{"compound": "bare Ag(111)", "system": "ordered monolayer of the phosphonic acid C10H6F17O3P (R-PO(OH)2 → RPO3* + H2, R = 1H,1H,2H,2H-perfluorodecyl)", "method": "r²SCAN+rVV10 on rev-vdW-DF2 geometries", "remark": "not checked against measurements; a small difference, which magnifies errors", "reaction energy per additional molecule as coverage goes from 2.32 to 2.78 nm⁻² (negative if favourable) [eV]": -1.6, "reaction energy per additional molecule as coverage goes from 2.78 to 3.47 nm⁻² (negative if favourable) [eV]": -0.9}
{"compound": "bare RuAl(110)", "system": "ordered monolayer of the thiol C12H10S (R-SH → RS* + ½ H2, R = biphenyl-4-yl)", "method": "optB88-vdW on rev-vdW-DF2 geometries", "remark": "not checked against measurements; r2SCAN+rVV10's magnetism here may be an artefact; a small difference, which magnifies errors; at one density or more, a ring has leant over, and binds through its carbons", "reaction energy per additional molecule as coverage goes from 3.19 to 3.99 nm⁻² (negative if favourable) [eV]": -2.8}
{"compound": "Au(111) (clean surface)", "system": "ordered monolayer of the sulfonic acid C12H26O3S (R-SO3H → RSO3* + ½ H2, R = dodecyl)", "method": "BEEF-vdW on rev-vdW-DF2 geometries", "remark": "not checked against measurements; without the herringbone reconstruction; a small difference, which magnifies errors", "reaction energy per additional molecule as coverage goes from 3.43 to 3.92 nm⁻² (negative if favourable) [eV]": 0.3, "reaction energy per additional molecule as coverage goes from 3.92 to 4.58 nm⁻² (negative if favourable) [eV]": -1.0}
{"compound": "bare TiO2(110) in the rutile structure", "system": "ordered monolayer of the sulfonic acid C8H18O3S (R-SO3H → RSO3* + H*, R = octyl, H* on a surface anion)", "method": "BEEF-vdW on rev-vdW-DF2 geometries", "remark": "not checked against measurements; sensitive to the slab's thickness; a small difference, which magnifies errors", "reaction energy per additional molecule as coverage goes from 2.61 to 3.49 nm⁻² (negative if favourable) [eV]": -1.2}
{"compound": "Cu(100) (clean surface)", "system": "ordered monolayer of the alcohol C8H18O (R-OH → RO* + ½ H2, R = octyl)", "method": "rev-vdW-DF2", "remark": "not checked against measurements; a small difference, which magnifies errors", "reaction energy per additional molecule as coverage goes from 3.94 to 4.51 nm⁻² (negative if favourable) [eV]": -1.2, "reaction energy per additional molecule as coverage goes from 4.51 to 5.26 nm⁻² (negative if favourable) [eV]": -1.0}
{"compound": "uncovered (10-10) surface of hexagonal wurtzite-type ZnO", "system": "ordered monolayer of the carboxylic acid C13H23F3O2 (R-COOH → RCOO* + H*, R = 12,12,12-trifluorododecyl, H* on a surface anion)", "method": "r²SCAN+rVV10 on rev-vdW-DF2 geometries", "remark": "not checked against measurements; a small difference, which magnifies errors", "reaction energy per additional molecule as coverage goes from 2.39 to 2.98 nm⁻² (negative if favourable) [eV]": -3.7, "reaction energy per additional molecule as coverage goes from 2.98 to 3.98 nm⁻² (negative if favourable) [eV]": -2.6}
{"compound": "bare NiAl(110) surface", "system": "ordered monolayer of the alcohol C18H38O (R-OH → RO* + ½ H2, R = octadecyl)", "method": "rev-vdW-DF2", "remark": "not checked against measurements; a small difference, which magnifies errors", "reaction energy per additional molecule as coverage goes from 3.46 to 4.33 nm⁻² (negative if favourable) [eV]": -2.8}
{"compound": "alpha-phase Al2O3 with a clean exposed (0001) plane", "system": "ordered monolayer of the carboxylic acid C7H5F9O2 (R-COOH → RCOO* + H*, R = 1H,1H,2H,2H-perfluorohexyl, H* on a surface anion)", "method": "r²SCAN+rVV10 on rev-vdW-DF2 geometries", "remark": "not checked against measurements; a small difference, which magnifies errors; at one density or more, includes a rearrangement of the surface", "reaction energy per additional molecule as coverage goes from 2.56 to 3.41 nm⁻² (negative if favourable) [eV]": -3.1}
{"compound": "clean hexagonal La2O3(0001)", "system": "ordered monolayer of the carboxylic acid C9H18O2 (R-COOH → RCOO* + H*, R = octyl, H* on a surface anion)", "method": "r²SCAN+rVV10 on rev-vdW-DF2 geometries", "remark": "not checked against measurements; a small difference, which magnifies errors; at one density or more, includes a rearrangement of the surface", "reaction energy per additional molecule as coverage goes from 2.99 to 3.74 nm⁻² (negative if favourable) [eV]": -3.4, "reaction energy per additional molecule as coverage goes from 3.74 to 4.99 nm⁻² (negative if favourable) [eV]": -1.7}
{"compound": "bare TiN(100) surface", "system": "ordered monolayer of the phosphonic acid C12H24F3O3P (R-PO(OH)2 → RPO3H* + ½ H2, R = 12,12,12-trifluorododecyl)", "method": "r²SCAN+rVV10 on rev-vdW-DF2 geometries", "remark": "not checked against measurements; a small difference, which magnifies errors", "reaction energy per additional molecule as coverage goes from 3.20 to 3.74 nm⁻² (negative if favourable) [eV]": -4.4, "reaction energy per additional molecule as coverage goes from 3.74 to 4.48 nm⁻² (negative if favourable) [eV]": -4.8}
{"compound": "H-passivated Si(110) surface with one H per top-layer Si", "system": "ordered monolayer of the alkene C8H8 (Si-H* + R-CH=CH2 → Si-CH2CH2R*, R = phenyl)", "method": "optB88-vdW on rev-vdW-DF2 geometries", "remark": "not checked against measurements; a small difference, which magnifies errors", "reaction energy per additional molecule as coverage goes from 3.19 to 4.79 nm⁻² (negative if favourable) [eV]": -1.8}
{"compound": "Ta(110) (clean surface)", "system": "ordered monolayer of the thiol C12H23F3S (R-SH → RS* + ½ H2, R = 12,12,12-trifluorododecyl)", "method": "optB88-vdW on rev-vdW-DF2 geometries", "remark": "not checked against measurements; a small difference, which magnifies errors", "reaction energy per additional molecule as coverage goes from 3.26 to 3.72 nm⁻² (negative if favourable) [eV]": -3.2, "reaction energy per additional molecule as coverage goes from 3.72 to 4.35 nm⁻² (negative if favourable) [eV]": -3.8}